Simulation summary

A Mg substitutional in bcc iron in No. 229 (1 of 32 replaced) was studied in r²SCAN, where its D(E) averaged from about 0.4 eV below to about 0.4 eV above EF equals 0.731 states/eV per atom, its near-EF spin polarization equals -61.66 %, its total spin moment per cell equals 81.7 μB and its largest local magnetic moment (spin contribution) equals 2.801 μB.
Within WC, Sc2CoSi2 in No. 127 is found to have a D(E) averaged from about 0.4 eV below to about 0.4 eV above EF of 0.717 states/eV per atom.
Within HSE06+D3(BJ), a neutral I vacancy in Ca2PbI6 in No. 162 (27 atoms per supercell, pure elements as reference) (remark: doubtful: it includes the strain energy of another functional's geometry) is found to have an E_f of 3.7 eV.
Within HSE06, BaMo3Se3 (0001) in No. 176 (t_film = 11.2 Å) is found to have a work function Φ of 3.1 eV.
Within LDA, Ga8Sn (110) in No. 139 (t_film = 12.3 Å) is found to have a work function Φ of 4.4 eV.
VGaO2 in No. 166 was studied in r2SCAN+rVV10, where its atomic volume equals 11 A^3/atom.
Within TASK, a neutral As-on-Ga antisite defect (next to 4 Sb) in Ga2Al5As2Sb5 in No. 160 (supercell size: 42 atoms) is found to have a total spin moment per cell of 0.008 μB and a largest local magnetic moment (spin contribution) of 0.001 μB.
Within AM05, Ru2Co2Cu4Al7Cd in No. 107 (well-separated dopants) is found to have a D(E) averaged from about 0.4 eV below to about 0.4 eV above EF of 0.345 states/eV per atom.
Hf6GaSb2 (10-10) in No. 189 (t_film = 19.4 Å) was studied in r2SCAN+D3(BJ)-ATM, where its work function Φ equals 3.9 eV.
Y2TeSe in R3m was studied in r2SCAN+SOC (remark: doubtful: the average over energy may be far from the value at the Fermi level itself, and can even change the other way), where its D(E) averaged from about 0.4 eV below to about 0.4 eV above EF equals 0.339 states/eV per atom.
The neutral O self-interstitial in MgMnO2 in No. 11 (supercell size: 32 atoms) was studied in r²SCAN, where its total spin moment per cell equals 0.000 μB and its largest local magnetic moment (spin contribution) equals 4.462 μB.
Within PET-OMAD-S (machine-learned potential), Hf3TiTa4Si4 in No. 38 is found to have an enthalpy of formation of -0.7 eV per atom.
Within HSE06, the (110) surface of Sc3AuGa2 in P4/mmm (7.2 Å film) (remark: doubtful) is found to have a D(E) averaged from about 0.2 eV below to about 0.2 eV above EF of 0.467 states/eV per atom.
A neutral Co vacancy (site 2 of 3) in Ru3Co3Ge2Si4 in No. 38 (supercell size: 36 atoms) was studied in PBEsol, where its D(E) averaged from about 0.4 eV below to about 0.4 eV above EF equals 0.513 states/eV per atom, its near-EF spin polarization equals 1.84 %, its total spin moment per cell equals 2.997 μB and its largest local magnetic moment (spin contribution) equals 0.646 μB.
An Au atom occupying a vanadium lattice site in tetragonal ZnV2O4 (1 of 8 replaced) was studied in TM (remark: not the ground state), where its D(E) averaged from about 0.4 eV below to about 0.4 eV above EF equals 0.319 states/eV per atom, its near-EF spin polarization equals 96.73 %, its total spin moment per cell equals 12 μB and its largest local magnetic moment (spin contribution) equals 1.743 μB.
Sc2GaSn3 in No. 141 was studied in PET-MAD-S 1.6 (machine-learned potential), where its atomic volume equals 22 A^3/atom.